compound & functional & remark & reaction barrier referenced to the separately adsorbed reactants [eV] \\
\hline
conversion of adsorbed Ti(CH3)Cl3 and adsorbed SiI3 into adsorbed Ti(CH3)Cl2 and adsorbed SiClI3 on Si/Ti-terminated Ti5Si3(0001) & r2SCAN+rVV10//rev-vdW-DF2 & the same calculation in rev-vdW-DF2 missed its lab check; run without spin, with rev-vdW-DF2's change with spin added; the program warned about an electronic state; only an estimate, as no saddle converged & 1.89 \\